DFT results

formula & space group & theory & remark & result \\
\hline
(001)-oriented β-HfMo$_{2}$O$_{8}$ surface & - & r²SCAN+rVV10 & about 1.5 eV more on a face of like energy & semilocal electron affinity 5.12 eV; semilocal ionisation energy 8.43 eV \\
Ag$_{4}$CdS$_{7}$Si$_{2}$ & Cc & DD-RSH-CAM with spin-orbit coupling & - & theoretical excess of the least direct gap over the band gap by DD-RSH-CAM 0.34 eV \\